Simulation summary

Task: estimate the r²SCAN+rVV10 with HSE06 band edges result for a substitutional nitrogen impurity at the selenium site in Mg4 Se5 Zn1 in R3m (3a site (0, 0, 0.75), most favorable growth conditions for the defect) (remark: further charges may be stable).
Answer: formation energy for E_F in the middle of the band gap 1.64 eV

Q: What does r²SCAN+rVV10 give for a (001)-oriented As2 F12 Pd1 surface in P-1 (F termination above F, F and As, from the bulk band edges)?
A: The valence band maximum below the vacuum level is 9.98 eV.